Hf₂Zr₂MoC₅ (R3m, rhombohedral)
functional: DFT (r2SCAN)
electronic DOS in a window of about ±0.4 eV centered on the Fermi energy: 0.214 states/eV per atom

A15 Nb₃Ge, substitutional Sn impurity at the Nb site, 1 in 24
functional: DFT-PBEsol
electronic DOS in a window of about ±0.4 eV centered on the Fermi energy: 0.854 states/eV per atom

Pd₂AuSn (P4/mmm, tetragonal), neutral antisite Pd on the Au sublattice, 32-atom cell
functional: DFT (r2SCAN)
electronic DOS in a window of about ±0.4 eV centered on the Fermi energy: 0.477 states/eV per atom

Pd₃Cu₃Au₂ (Cmmm, orthorhombic)
functional: hybrid DFT (HSE06)
electronic DOS in a window of about ±0.4 eV centered on the Fermi energy: 0.273 states/eV per atom

La2Te5 (P21/m), Se substituting for Te (site 5 of 5), 1 in 20
functional: HSE12s
electronic DOS in a window of about ±0.4 eV centered on the Fermi energy: 0.198 states/eV per atom

Y3Sc2 (R-3m), neutral Sc vacancy, 35-atom cell
functional: r2SCAN+SOC
electronic DOS in a window of about ±0.4 eV centered on the Fermi energy: 1.642 states/eV per atom

Sc2BiTe (R3m), neutral Bi-on-Sc antisite (site 2 of 2), 28-atom cell
functional: HSE03
electronic DOS in a window of about ±0.4 eV centered on the Fermi energy: 0.524 states/eV per atom

MgRu₂B₂ (P4/mbm, tetragonal), substitutional Pt impurity at the Ru site, 1 in 12
functional: DFT-PBEsol
electronic DOS in a window of about ±0.4 eV centered on the Fermi energy: 0.359 states/eV per atom